Computed values

| Compound | Case | Theory | Remark | IP (average of both sides) [eV] | E_vac − E_CBM averaged over both faces [eV] | Calculated electronic band gap (counting any surface states) [eV] |
|---|---|---|---|---|---|---|
| antipolar Pbca HfO2 (001) slab in vacuum (6 cation layers) | indexed on a 10.0 × 5.2 × 5.0 Å cell, with 5 H2O taken up on each face per 52 Å² cell | r2SCAN+rVV10 | not checked against measurements; some molecules are loosely bound and turn easily; sensitive to the arrangement of H; the k-mesh can miss a band edge | 6.16 | 1.40 | 4.75 |